Computed values

a-Ti0.50(Si,Ge)0.50/Si0.5Ge0.5 (wide contact sample 6, dopant: Sb on Ge, plane 4, site 5, NN: 3 Ge, 1 Si) by a tunnelling model on HSE06+SOC → log10 of the specific contact resistivity in Ω·cm² -9.16
S for Si in plane 1 (site 6, with 4 Ti and 3 Si as neighbours) at a contact of amorphous Ti0.50Si0.50 on Si, wide sample 4 by a tunnelling model on r2SCAN (VASP, relaxed) → log10 of the specific contact resistivity in Ω·cm² -9.19
In for Si in the film (site 1, with 3 Ti and 3 Si as neighbours) at a contact of amorphous Ti0.50Si0.50 on Si, sample 13 by a tunnelling model on r2SCAN (VASP, relaxed, spin orbit: False) → log10 of the specific contact resistivity in Ω·cm² -8.82
Al_Si at the a-Ti0.50Si0.50/Si contact (sample 7, plane 2, site 1, neighbours: 1 Ti, 4 Si) by a tunnelling model on HSE06+SOC → log10 of the specific contact resistivity in Ω·cm² -8.89